First-principles data

Compound & Symmetry & Case & Functional & Remark & Result \\
\hline
In4SiO8 & C2/m & - & DFT-PBEsol & doubtful: two programs disagree under PBEsol & hole mass (harmonic mean over directions) 7.935 m_e \\
CdGaAsS & R3m & - & DFT (LDA) & - & energy of formation -0.50 eV/atom \\
LaCo2SiGe & I4mm & - & PBEsol+DMFT & - & largest lasting moment of a d shell in the paramagnet 0.229 μB; largest instantaneous moment of a d shell 1.416 μB; mass enhancement of the quasiparticles 1.329 \\
Sn3Ge2Si3 & Cm & - & DFT (LDA) & - & volume 24.8 Å³/atom \\
ScAlCO & R-3m & - & rSCAN & - & computed smallest direct gap 1.489 eV \\
HfZrTi2Si4 & Pm & - & DFT-r2SCAN & - & density of states within about 0.2 eV of the Fermi level 0.255 states/eV per atom \\
Fe7CoN2 & I4/mmm & - & PET-OMat-S (machine-learned potential) & - & elastic constant C44 44.38 GPa; Poisson's ratio (Hill average) 0.339; longitudinal speed of sound in a polycrystal 5.310 km/s; transverse speed of sound in a polycrystal 2.622 km/s; elastic Debye temperature 398.0 K \\
CsNaS & P63/mmc & - & PET-OMAD-S (machine-learned potential) & - & elastic constant C44 12.62 GPa; Poisson's ratio (Hill average) 0.253; longitudinal speed of sound in a polycrystal 3.316 km/s; transverse speed of sound in a polycrystal 1.906 km/s; elastic Debye temperature 200.4 K \\
CaPt2Ge2 & I4/mmm & - & DFT-PBEsol & - & density of states within about 0.2 eV of the Fermi level 0.503 states/eV per atom; Drude plasma energy (mean over directions) 5.412 eV; Drude plasma energy (in the basal plane) 5.511 eV; Drude plasma energy (along c) 5.208 eV; resistivity times mean free path, ρλ (mean over directions) 11.02 10⁻¹⁶ Ω m²; resistivity times mean free path, ρλ (in the basal plane) 10.03 10⁻¹⁶ Ω m² \\
La2ZnIn & Pmm2 & - & DFT-PBEsol & - & lowest optical phonon at the zone centre (negative if imaginary) 47.13 cm⁻¹ \\
alpha-As2Te3 & - & uniaxial [001] strain of -4.5% & r2SCAN+D3(BJ) & - & energy relative to the unstrained cell 7.041 meV/atom; uniaxial stress, positive in tension -1.698 GPa \\
NaLiTe & P42/mmc & - & TPSS & - & hole mass (harmonic mean over directions) 0.600 m_e \\
CaRhSn & P4/nmm & - & HSE12s & - & density of states within about 0.2 eV of the Fermi level 0.449 states/eV per atom \\
Be2Zn3CdSe4Te2 & P1 & - & PET-MAD-S 1.6+D3(BJ) (machine-learned potential) & - & energy of formation -0.72 eV/atom \\
AgIn2NiBiSb & C2 & at 2 GPa & DFT-r2SCAN & - & lowest optical phonon at the zone centre (negative if imaginary) 19.70 cm⁻¹ \\
SrNbO2 & C2/m & with the lattice vectors of SrVO2 & DFT-r2SCAN & - & computed band gap 0.00 eV \\
Mo5W & P4/mmm & - & optB86b-vdW & doubtful & density of states within about 0.2 eV of the Fermi level 0.561 states/eV per atom \\
MgIr2Ga & P4/mmm & under biaxial strain of +0.75% in the (100) plane & DFT-r2SCAN & - & lowest optical phonon at the zone centre (negative if imaginary) 89.45 cm⁻¹ \\
Mg2Pb5S4Se3 & R3m & - & DFT-HSE06 & - & mean electron mass 0.28 m_e \\
BaYAu2 & P4/mmm & - & DFT-r2SCAN & - & resistivity times mean free path, ρλ (along c) 13.67 10⁻¹⁶ Ω m² \\
Dy2AsO2 & I4/mmm & with the lattice vectors of Sc2AsO2 & DFT-HSE06 & - & net moment 1.99 μB/atom \\
ordered Sn0.3Si0.7 & I-4m2 & uniaxial [110] strain of -1.5% & vdW-DF-cx & - & computed band gap 0.00 eV \\
ZrV2S4Se2 & P-3m1 & under biaxial strain of -0.75% in the (0001) plane & SCAN+rVV10 & - & density of states within about 0.2 eV of the Fermi level 0.301 states/eV per atom; spin polarisation near the Fermi level 85.55 %; largest spin moment on one atom 1.336 μB; mean in-plane stress, positive in tension -1.222 GPa \\
K2AgLiTeSe & I212121 & - & DFT-HSE06 & without LO-TO splitting & top optical phonon 295 cm-1 \\
AgAl & P4/nmm & - & DFT-HSE06 & - & computed band gap 0.00 eV \\
RbZn2AlS4 & I-42m & - & DFT-r2SCAN & - & energy of formation -1.06 eV/atom \\
stannite-type Cu2ZnGeTe4 & - & uniaxial [100] strain of +1.5% & HISS & - & computed smallest direct gap 0.887 eV; energy relative to the unstrained cell 0.921 meV/atom; uniaxial stress, positive in tension 0.748 GPa \\
BaAlGeF & P4/nmm & - & HSE03 & - & lowest optical phonon at the zone centre (negative if imaginary) 63.77 cm⁻¹ \\
TlSbTeO6 & P312 & under biaxial strain of +1% in the (0001) plane & DFT-r2SCAN & - & strain normal to the (0001) plane -1.011 % \\
Hf2ZrS2TeSe3 & Cm & - & DFT (LDA) & doubtful: it includes the strain energy of another functional's geometry & energy of mixing from Hf2ZrS2Se4 and Hf2ZrS2Te4 in the C2/m structure 6.815 meV/atom \\
BaTa2O6 & P-31m & +0.8% biaxial strain in the (0001) plane & PET-OMat-S (machine-learned potential) & - & mean lattice thermal conductivity at 300 K 3.059 W/(m K); lattice thermal conductivity across the c axis at 300 K 3.758 W/(m K); lattice thermal conductivity along the c axis at 300 K 1.660 W/(m K); mean lattice thermal conductivity at 300 K with a single isotope of each element 3.062 W/(m K) \\
BaNi2Cd & R-3m & - & TM & - & density of states within about 0.2 eV of the Fermi level 0.656 states/eV per atom; mean Fermi velocity 4.484 10⁵ m/s \\